- ZrTiSi₄ [Pmma], (100) facet, film thickness 3.6 Å: r2SCAN+D3(BJ) (remark: doubtful) electronic density of states near the Fermi level (within about 0.2 eV) 0.459 states/eV per atom
- La3Cu [P4/mmm], (110) surface, 7.7 Å film: DFT (PBEsol) (remark: doubtful) electronic density of states near the Fermi level (within about 0.2 eV) 1.323 states/eV per atom
- AgCu3 [P4/mmm], (110) surface, 11.4 Å film: r2SCAN meta-GGA (remark: doubtful) electronic density of states near the Fermi level (within about 0.2 eV) 0.341 states/eV per atom
- Ca₂Pd₃ [P4/mbm], (100) facet, film thickness 7.0 Å: r2SCAN+rVV10+SOC electronic density of states near the Fermi level (within about 0.2 eV) 0.360 states/eV per atom
- Au2Ag2SnBi [I4mm]: DFT (PBEsol) electronic density of states near the Fermi level (within about 0.2 eV) 0.326 states/eV per atom, Voigt–Reuss–Hill shear modulus 26.29 GPa, polycrystalline Young's modulus (Hill) 72.42 GPa, elastic stiffness coefficient c11 119.7 GPa, elastic stiffness coefficient c12 86.54 GPa, elastic stiffness coefficient c13 86.42 GPa
- SrSn₄ [Cmcm], (110) facet, film thickness 13.7 Å: r2SCAN+SOC electronic density of states near the Fermi level (within about 0.2 eV) 0.457 states/eV per atom
- BaRu2As2, (101) film, about 8 Å thick (on the ordered crystal's own axes), with Bi for the outermost As: DFT (PBEsol) electronic density of states near the Fermi level (within about 0.2 eV) 0.972 states/eV per atom
- Y₃Ag₃Si₂Ge [P6̄2m]: MS-PBEl electronic density of states near the Fermi level (within about 0.2 eV) 0.154 states/eV per atom
- YSc₄ [I4/mmm], (110) facet, film thickness 4.7 Å: rMS-RPBEl electronic density of states near the Fermi level (within about 0.2 eV) 3.000 states/eV per atom
- Sc5Pd4Al [P4/mmm], (110) surface, 4.6 Å film: HSE06 hybrid DFT (remark: doubtful) electronic density of states near the Fermi level (within about 0.2 eV) 0.560 states/eV per atom
- IrAl₃ [Cmcm], (001) facet, film thickness 4.2 Å: DFT (PBEsol) electronic density of states near the Fermi level (within about 0.2 eV) 0.728 states/eV per atom
- Sr4Mg3Al [P4/mmm], (110) surface, 8.6 Å film: DFT (PBEsol) (remark: doubtful) electronic density of states near the Fermi level (within about 0.2 eV) 1.101 states/eV per atom
- Ba₂LaAu [P4mm], (110) facet, film thickness 11.1 Å: DFT (PBEsol) electronic density of states near the Fermi level (within about 0.2 eV) 1.481 states/eV per atom
- Sc2Ru3Al [Cmmm]: DFT (PBEsol) electronic density of states near the Fermi level (within about 0.2 eV) 0.850 states/eV per atom, Voigt–Reuss–Hill shear modulus 67.43 GPa, polycrystalline Young's modulus (Hill) 178.9 GPa, isotropic Poisson ratio (VRH) 0.327, longitudinal acoustic velocity (polycrystalline average) 5.812 km/s, vt (polycrystal) 2.947 km/s
- TiVAs [P4/nmm]: vdW-DF2 electronic density of states near the Fermi level (within about 0.2 eV) 0.816 states/eV per atom
- Sc₃CoAg₂ [Cmmm], (010) facet, film thickness 13.7 Å: HSE06 hybrid DFT electronic density of states near the Fermi level (within about 0.2 eV) 0.615 states/eV per atom
- ScTiIrNi [F4̄3m], (110) facet, film thickness 4.4 Å: DFT-LDA electronic density of states near the Fermi level (within about 0.2 eV) 0.978 states/eV per atom
- ScPdGa [P-6m2], (11-20) surface, 10.9 Å film: r2SCAN meta-GGA electronic density of states near the Fermi level (within about 0.2 eV) 0.669 states/eV per atom
- HfZr₂NbN₄ [P4/mmm]: r2SCAN meta-GGA electronic density of states near the Fermi level (within about 0.2 eV) 0.315 states/eV per atom
- EuGa₂Al₂ [I4/mmm], (100) facet, film thickness 4.2 Å: DFT (PBEsol) (remark: doubtful) electronic density of states near the Fermi level (within about 0.2 eV) 1.214 states/eV per atom
- Cr₂ZrS₄ [C2/m], (001) facet, film thickness 10.8 Å: DFT-LDA electronic density of states near the Fermi level (within about 0.2 eV) 0.540 states/eV per atom, spin polarization P close to the Fermi level 34.48 %, max. atomic spin moment ms 2.923 μ_B
- WRu₂Zn [P4/mmm], (110) facet, film thickness 6.5 Å: vdW-DF3-opt1 electronic density of states near the Fermi level (within about 0.2 eV) 0.974 states/eV per atom
- ZrPtGe [Pnma], (010) facet, film thickness 5.9 Å: r2SCAN meta-GGA electronic density of states near the Fermi level (within about 0.2 eV) 0.719 states/eV per atom
- Ba₂NiGe [R3m]: DFT (PBEsol) electronic density of states near the Fermi level (within about 0.2 eV) 0.812 states/eV per atom, average band velocity magnitude at EF 2.707 10⁵ m/s, Voigt–Reuss–Hill shear modulus 5.55 GPa, polycrystalline Young's modulus (Hill) 14.93 GPa, elastic stiffness coefficient c11 42.37 GPa, elastic stiffness coefficient c12 20.03 GPa